Formula, Case, Functional, Remark, O K-edge absorption cross section at the 1st of 4 peaks [Mb], O K-edge XAS peak cross-section (peak 2 of 4) [Mb], O K-edge absorption cross section at the 3rd of 4 peaks [Mb], O K-edge absorption cross section at the 4th of 4 peaks [Mb]
low-density a-InGaZnO4 (ρ = 4.75 g/cm³), "O atom (neighbours Zn at 2.05 Å (which has 4 O), In at 2.17 Å (5 O), In at 2.19 Å (3 O), In at 2.30 Å (6 O); 2.94 Å from the defect) at an O vacancy (charge 0; the missing O was bonded to 2 In and 1 Zn; nearest metals In at 1.8 Å, Zn at 2.2 Å, In at 2.5 Å, Ga at 3.3 Å and In at 3.6 Å), broadening = 1 eV, energy calibrated to expt. ZnO peak", r2SCAN with a full core hole, not checked against measurements; a learned potential made the glass; includes a lasting rearrangement of the glass, 1.20, 0.59, 0.71, 0.50